First-principles data

Calculations on SrLa2 (I4/mmm) with r2SCAN meta-GGA yield a cell volume per atom of 42.5 Å3/atom.

Calculations on a Cd_Ga center in Ga2InScN4 (C2/m) (1 in 8) with vdW-DF-C09 (remark: doubtful: it includes the strain energy of another functional's geometry) yield a substitution energy E_sub of 2.21 eV.

Calculations on the (11-20) surface plane of TlLaSeTe (R3m) (6.7 Å film) with DFT-LDA yield a CBM depth below vacuum of 3.51 eV.

Calculations on Au3SrSi2 (C2/m) with HISS yield a density of states N(E) averaged over approximately E_F ± 0.4 eV of 0.304 states/eV per atom.